First-principles data

crystal, method, calculated energy gap of the bottom layer [eV], calculated energy gap of the top layer [eV]
1L-WTeSe/1L-PtSTe, HSE06 with r2SCAN's spin-orbit shift, 1.23, 1.49